Simulation summary

r2SCAN+U predicts that Ti5O8 (P1) has an average Bader charge of Ti of 2.11 e and an average Bader charge of O of -1.32 e.
r2SCAN+U predicts that W4MgSr6O18 (P1) has a nearest-neighbour bond length d(W–O) of 1.78 Å, a nearest-neighbour bond length d(Mg–O) of 1.94 Å and a nearest-neighbour bond length d(Sr–O) of 2.37 Å.
r²SCAN predicts that In13Ba7 (P-3m1) has a nearest-neighbour In–In distance of 3.01 Å and a nearest-neighbour bond length d(Ba–In) of 3.50 Å.
r2SCAN+SOC predicts that V2Si2O7 (Fd-3m) has a total spin magnetisation (μ₀M_spin) of 0.49 T.
r²SCAN predicts that ZnMgLa2S5 (Cmc2_1) has a splitting of the top two valence bands of 0.02 eV.
r2SCAN+rVV10 predicts that SrNi(CN)4·5H2O (C2/m) has a m*_h,∥c of 0.91 mₑ.
r2SCAN+rVV10 gives AgHoTe2 (P-42_1m) (remark: 4f levels left out) a dE_g/dP of -25.5 meV/GPa, a calculated volumetric deformation potential of the energy gap of 1.25 eV, a calculated V(∂E_g^dir/∂V) of 0.96 eV and a bulk modulus of elasticity of 49.0 GPa.
r²SCAN predicts that NdCeS3 (Pnma) (remark: 4f levels left out) has an energy above hull (E_hull) of 0.0 meV per atom, a crystal density of 5.23 g/cm3 and a total magnetic moment without the Nd 4f contribution of 1 μB per formula unit.
r²SCAN gives PtY4Se2S (P2/m) a dip position in the reflection spectrum of 400 nm and a reflectivity at the dip wavelength of 21 %.
r²SCAN predicts that TaMnIrPt (Pmmm) has a resistivity × MFP, worst axis of 13.5 ×10⁻¹⁶ Ω m² and a current spin polarisation P of -65 %.
r²SCAN predicts that the 99Ru nuclear gamma resonance (NGR) spectrum of InRuCoHf (F-43m) has a chemical isomer shift of Ru relative to ruthenium metal of -0.36 mm/s, a Ru quadrupole interaction eQV_zz of 0.05 mm/s, a main component V_zz of the EFG tensor at Ru of 0.59 ×10²¹ V/m² and an EFG asymmetry (Ru) of 0.00.
r²SCAN predicts that PdSiSe (Pca21) has a main component V_zz of the EFG tensor at Si of 2.62 ×10²¹ V/m², an EFG asymmetry (Si) of 0.21, a main component V_zz of the EFG tensor at Se of 5.69 ×10²¹ V/m² and an EFG asymmetry (Se) of 0.22.